Calculations on hole carriers in ordered BeSn0.5Ge0.5P2 (space group I-4, tetragonal) with HSE06 with spin–orbit coupling yield a peak τ-scaled power factor σS²/τ at 300 K under the constraint abs(S) ≥ 100 μV K⁻¹ of 9.3 ×10¹⁰ W/(m K² s) and a peak τ-scaled power factor σS²/τ at 600 K under the constraint abs(S) ≥ 100 μV K⁻¹ of 36 ×10¹⁰ W/(m K² s).
Calculations on electrons in the conduction band of KTbGeS4 (space group P21, monoclinic) with r²SCAN with spin–orbit coupling yield a peak τ-scaled power factor σS²/τ at 300 K of 11 ×10¹⁰ W/(m K² s), a peak τ-scaled power factor σS²/τ at 600 K of 18 ×10¹⁰ W/(m K² s) and a peak τ-scaled power factor σS²/τ at 900 K of 23 ×10¹⁰ W/(m K² s).
With HSE06 with spin–orbit coupling, we obtain for holes in HfTiSe4 (space group P2/m) a peak τ-scaled power factor σS²/τ at 300 K under the constraint abs(S) ≥ 100 μV K⁻¹ of 4.8 ×10¹⁰ W/(m K² s).
With r²SCAN with spin–orbit coupling, we obtain for holes in Cs4CdSb2Cl12 (space group R-3m) a peak τ-scaled power factor σS²/τ at 300 K of 15 ×10¹⁰ W/(m K² s), a peak τ-scaled power factor σS²/τ at 600 K of 19 ×10¹⁰ W/(m K² s) and a peak τ-scaled power factor σS²/τ at 900 K of 23 ×10¹⁰ W/(m K² s).